Simulation summary

Task: estimate the r2SCAN result for BaAlGaB2O7 in R3.
Answer: V/N 15.2 Å³ per atom

Q: What does HSE06 give for half-Heusler TiIrAs in F-43m?
A: The calculated minimum direct band gap is 1.708 eV and the directionally averaged hole effective mass (harmonic mean) is 0.422 m_e.